Computed values

Ni3Sn-type Rh3Mo; r²SCAN; shear modulus G 142 GPa; Young's modulus (Y) 367 GPa
ScInS3 (Fddd); r²SCAN; shear modulus G 32 GPa; Young's modulus (Y) 80 GPa
cubic Mg4P6N12S (#217); r²SCAN; shear modulus G 78 GPa; Young's modulus (Y) 201 GPa
orthorhombic ErAsSe (#62); r2SCAN+rVV10; shear modulus G 59 GPa; Young's modulus (Y) 143 GPa
orthorhombic Li2GeSe3 (#36); r²SCAN; shear modulus G 14 GPa; Young's modulus (Y) 36 GPa
orthorhombic WTi (#65); r²SCAN; shear modulus G 56 GPa; Young's modulus (Y) 154 GPa
tetragonal Cr3B2 (#127); r²SCAN; shear modulus G 213 GPa; Young's modulus (Y) 496 GPa
hexagonal AlBaGe (#187); r²SCAN; shear modulus G 38 GPa; Young's modulus (Y) 90 GPa
monoclinic CuCsSe2 (#14); r²SCAN; shear modulus G 13 GPa; Young's modulus (Y) 33 GPa
orthorhombic BaSbO2Cl (#63); r²SCAN; shear modulus G 23 GPa; Young's modulus (Y) 60 GPa
monoclinic CuBTeS (#9); r²SCAN; shear modulus G 53 GPa; Young's modulus (Y) 134 GPa
orthorhombic HgMg2S3 (#36); r²SCAN; shear modulus G 19 GPa; Young's modulus (Y) 50 GPa